La3MnGa3 [C2/m, No. 12] was studied in DFT-r2SCAN, where its second-order elastic constant C46 equals 0.5 GPa.
Cu2U3Se7 [P63] was studied in DFT-r2SCAN, where its second-order elastic constant C11 equals 130 GPa, its second-order elastic constant C12 equals 37.7 GPa, its second-order elastic constant C13 equals 46.2 GPa, its second-order elastic constant C33 equals 96.3 GPa and its second-order elastic constant C44 equals 34.5 GPa.
Zn2AlCr3S8 [R-3m, No. 166] was studied in DFT-r2SCAN, where its second-order elastic constant C11 equals 167 GPa, its second-order elastic constant C12 equals 64.2 GPa, its second-order elastic constant C13 equals 55.0 GPa, its second-order elastic constant C33 equals 176 GPa, its second-order elastic constant C44 equals 43.9 GPa and its second-order elastic constant C14 equals 11.3 GPa.
ZrAl2Si [I4/mmm, No. 139] was studied in DFT-r2SCAN, where its second-order elastic constant C11 equals 211 GPa, its second-order elastic constant C12 equals 119 GPa, its second-order elastic constant C13 equals 50.0 GPa, its second-order elastic constant C33 equals 209 GPa, its second-order elastic constant C44 equals 69.9 GPa and its second-order elastic constant C66 equals 139 GPa.
Within DFT-r2SCAN, MgHfIr2 [Fm-3m, No. 225] is found to have a second-order elastic constant C11 of 328 GPa, a second-order elastic constant C12 of 141 GPa and a second-order elastic constant C44 of 119 GPa.
La3CTe [P21/m, No. 11] was studied in r²SCAN+rVV10, where its second-order elastic constant C46 equals -1.7 GPa.
C14H19NO5 [P1] was studied in r²SCAN+rVV10, where its second-order elastic constant C44 equals 6.0 GPa, its second-order elastic constant C55 equals 9.1 GPa, its second-order elastic constant C66 equals 5.8 GPa, its second-order elastic constant C14 equals 1.5 GPa, its second-order elastic constant C15 equals -3.1 GPa and its second-order elastic constant C16 equals -1.4 GPa.
Within DFT-r2SCAN, HfCu6Al6 [Immm, No. 71] is found to have a second-order elastic constant C11 of 234 GPa, a second-order elastic constant C12 of 70.1 GPa, a second-order elastic constant C13 of 91.1 GPa, a second-order elastic constant C22 of 298 GPa, a second-order elastic constant C23 of 59.5 GPa and a second-order elastic constant C33 of 270 GPa.
Within DFT-r2SCAN, Ba6Sr3Pd [R-3m] is found to have a second-order elastic constant C11 of 19.7 GPa, a second-order elastic constant C12 of 8.1 GPa, a second-order elastic constant C13 of 3.8 GPa, a second-order elastic constant C33 of 22.5 GPa, a second-order elastic constant C44 of 4.3 GPa and a second-order elastic constant C14 of 0.9 GPa.
Within r²SCAN+rVV10, C8H12Ag2N4O6S [C2/c, No. 15] is found to have a second-order elastic constant C46 of 0.9 GPa.
LaZnFeSnO6 [Pc] was studied in r²SCAN+U, where its second-order elastic constant C44 equals 59.3 GPa, its second-order elastic constant C55 equals 79.5 GPa, its second-order elastic constant C66 equals 60.8 GPa, its second-order elastic constant C15 equals -5.2 GPa, its second-order elastic constant C25 equals -4.5 GPa and its second-order elastic constant C35 equals 6.2 GPa.
Al7S10 [R32, No. 155] was studied in DFT-r2SCAN, where its second-order elastic constant C11 equals 48.9 GPa, its second-order elastic constant C12 equals 9.7 GPa, its second-order elastic constant C13 equals 10.7 GPa, its second-order elastic constant C33 equals 74.8 GPa, its second-order elastic constant C44 equals 21.1 GPa and its second-order elastic constant C14 equals -2.1 GPa.
perovskite terbium scandate was studied in DFT-r2SCAN, where its second-order elastic constant C11 equals 347 GPa, its second-order elastic constant C12 equals 128 GPa, its second-order elastic constant C13 equals 132 GPa, its second-order elastic constant C22 equals 244 GPa, its second-order elastic constant C23 equals 116 GPa and its second-order elastic constant C33 equals 305 GPa.
Within DFT-r2SCAN, Ba2In3Ge [Cm] is found to have a second-order elastic constant C46 of 1.9 GPa.
Ti4Nb2Mo [P-1] was studied in DFT-r2SCAN, where its second-order elastic constant C44 equals 27.1 GPa, its second-order elastic constant C55 equals 37.7 GPa, its second-order elastic constant C66 equals 40.8 GPa, its second-order elastic constant C14 equals 1.0 GPa, its second-order elastic constant C15 equals 2.2 GPa and its second-order elastic constant C16 equals -1.4 GPa.
Within DFT-r2SCAN, Ca2Zn3 [Cmcm] is found to have a second-order elastic constant C11 of 40.3 GPa, a second-order elastic constant C12 of 28.3 GPa, a second-order elastic constant C13 of 33.5 GPa, a second-order elastic constant C22 of 58.5 GPa, a second-order elastic constant C23 of 40.4 GPa and a second-order elastic constant C33 of 68.8 GPa.
Within DFT-r2SCAN, Ti2NbMo [Cmcm] is found to have a second-order elastic constant C11 of 212 GPa, a second-order elastic constant C12 of 121 GPa, a second-order elastic constant C13 of 105 GPa, a second-order elastic constant C22 of 223 GPa, a second-order elastic constant C23 of 132 GPa and a second-order elastic constant C33 of 242 GPa.
Tl2PuO2Cl4 [C2/m, No. 12] was studied in r²SCAN+rVV10, where its second-order elastic constant C44 equals 12.0 GPa, its second-order elastic constant C55 equals 3.4 GPa, its second-order elastic constant C66 equals 9.5 GPa, its second-order elastic constant C15 equals 1.7 GPa, its second-order elastic constant C25 equals 4.1 GPa and its second-order elastic constant C35 equals 2.3 GPa.
Pd2AgSn [Fm-3m, No. 225] was studied in DFT-r2SCAN, where its second-order elastic constant C11 equals 152 GPa, its second-order elastic constant C12 equals 140 GPa and its second-order elastic constant C44 equals 64.4 GPa.
Within DFT-r2SCAN, NbGaGe [Cmcm, No. 63] is found to have a second-order elastic constant C44 of 102 GPa, a second-order elastic constant C55 of 141 GPa and a second-order elastic constant C66 of 88.0 GPa.
Within DFT-r2SCAN, Ga8SbAs7 [F-43m, No. 216] is found to have a second-order elastic constant C11 of 112 GPa, a second-order elastic constant C12 of 47.7 GPa and a second-order elastic constant C44 of 57.1 GPa.
C10H8MnN14 [P-1, No. 2] was studied in r²SCAN+rVV10, where its second-order elastic constant C44 equals 4.7 GPa, its second-order elastic constant C55 equals 9.2 GPa, its second-order elastic constant C66 equals 3.4 GPa, its second-order elastic constant C14 equals -2.0 GPa, its second-order elastic constant C15 equals -1.1 GPa and its second-order elastic constant C16 equals 2.1 GPa.
Within DFT-r2SCAN, Fe2SbSe3 [Pm, No. 6] is found to have a second-order elastic constant C11 of 92.4 GPa, a second-order elastic constant C12 of 39.3 GPa, a second-order elastic constant C13 of 25.5 GPa, a second-order elastic constant C22 of 88.5 GPa, a second-order elastic constant C23 of 27.5 GPa and a second-order elastic constant C33 of 111 GPa.
Within r²SCAN+rVV10, C12H10Br2N2Zn [P-1, No. 2] is found to have a second-order elastic constant C24 of 0.7 GPa, a second-order elastic constant C25 of -1.0 GPa, a second-order elastic constant C26 of 0.0 GPa, a second-order elastic constant C34 of 1.0 GPa, a second-order elastic constant C35 of -1.6 GPa and a second-order elastic constant C36 of -1.5 GPa.